Calculated properties

Task: estimate the HSE06 result for wurtzite AlN with Sb on 4.17% of the cation sites (stress-free, one quasi-random Al46Sb2N48 cell, single domain) (remark: not checked against measurements).
Answer: piezoelectric tensor component e33 1.11 C m⁻², piezoelectric tensor component e31 -0.51 C m⁻², piezoelectric tensor component e15 -0.19 C m⁻² and e31,f -0.83 C m⁻²

Task: estimate the r2SCAN+rVV10 result for polar orthorhombic (Pca21) HfO2 with Ba on 3.12% of the cation sites and compensating vacancies on 1.56% of the O sites ((111) film at -1% biaxial strain, one quasi-random Hf31BaO63 cell, single domain, axis 1 the long one and 3 along the polarization as counted from fluorite) (remark: not checked against measurements).
Answer: piezoelectric tensor component e33 -1.63 C m⁻², piezoelectric tensor component e31 -1.38 C m⁻², piezoelectric tensor component e32 -1.67 C m⁻², piezoelectric tensor component e15 -0.19 C m⁻² and piezoelectric tensor component e24 0.57 C m⁻²

Q: What does r2SCAN+rVV10 give for wurtzite ZnO containing 50 at.% magnesium relative to total cations ((0001) growth plane, -2% biaxial strain, one quasi-random Zn24Mg24O48 simulation cell, free of domain walls) (remark: not checked against measurements)?
A: The piezoelectric tensor component e33 is 1.21 C m⁻², the piezoelectric tensor component e31 is -0.73 C m⁻², the piezoelectric tensor component e15 is -0.57 C m⁻² and the e31,f is -1.31 C m⁻².

Task: estimate the r2SCAN+rVV10 result for polar orthorhombic (Pca21) Hf0.5Zr0.5O2 with Ca on 3.12% of the cation sites, compensating vacancies on 1.56% of the O sites and uncompensated vacancies on 3.12% of the O sites (stress-free, one quasi-random Zr16Hf15CaO61 cell, single domain, axis 1 the long one and 3 along the polarization as counted from fluorite) (remark: not checked against measurements).
Answer: piezoelectric tensor component e33 -1.22 C m⁻², piezoelectric tensor component e31 -1.12 C m⁻², piezoelectric tensor component e32 -1.37 C m⁻², piezoelectric tensor component e15 -0.06 C m⁻² and piezoelectric tensor component e24 0.70 C m⁻²